First-principles data

Task: estimate the r2SCAN+rVV10 result for a free-standing (100) slab of tetragonal (P42/nmc) Hf0.5Zr0.5O2 with 8 cation layers (indices based on a 3.6 × 3.6 × 5.2 Å unit cell, layered Hf/Zr ordering, 1 adsorbed H2O per face, 37 Å² surface cell) (remark: not checked against measurements; it may have no barrier to the lower form; only metastable).
Answer: effective coordination number (ECN) in cation layer 1 from the surface, top and bottom averaged 5.9, effective coordination number (ECN) in cation layer 2 from the surface, top and bottom averaged 7.0, effective coordination number (ECN) in cation layer 3 from the surface, top and bottom averaged 6.5 and effective coordination number (ECN) in cation layer 4 from the surface, top and bottom averaged 6.7

Task: estimate the r2SCAN+rVV10 result for a free-standing 4-cation-layer (0001) slab of hexagonal P-3m1 La2O3 (indices based on a 3.9 × 3.9 × 6.1 Å unit cell, 2×2 supercell, coverage of 5 HF per 53 Å² on each side) (remark: not checked against measurements; the film left that phase as it relaxed, and what it became depends on the search; the phase may yet survive in DFT).
Answer: effective coordination number (ECN) in cation layer 1 from the surface, top and bottom averaged 7.4 and effective coordination number (ECN) in cation layer 2 from the surface, top and bottom averaged 6.2

Task: estimate the r2SCAN+rVV10 result for a free-standing (110) slab of tetragonal (P42/nmc) HfO2 with 6 cation layers (indices for (a, b, c) = (3.6, 3.6, 5.2) Å, 2 NH3(ads) per 26 Å² on each side) (remark: not checked against measurements; it may have no barrier to the lower form; only metastable).
Answer: effective coordination number (ECN) in cation layer 1 from the surface, top and bottom averaged 6.75, effective coordination number (ECN) in cation layer 2 from the surface, top and bottom averaged 6.6 and effective coordination number (ECN) in cation layer 3 from the surface, top and bottom averaged 6.8